Calculated properties

Q: What does r2SCAN+D4 give for SrCa2TeO6 (R-3)?
A: The hole mass (harmonic mean over directions) is 2.716 m_e.

Q: What does AM05 give for rhombohedral LaFeO3 ((0001)-plane biaxial strain: -1.2%)?
A: The density of states within about 0.2 eV of the Fermi level is 0.644 states/eV per atom, the spin polarisation near the Fermi level is -51.24 % and the largest spin moment on one atom is 2.985 μB.
Experimentally, unstrained LaFeO3 (Pnma) has an ordered moment of 4.6 μB (for Fe).